Computed values

hafnium(IV) selenide, nanosheet, biaxial strain ε∥ = +1% by PBE → electron affinity 4.84 eV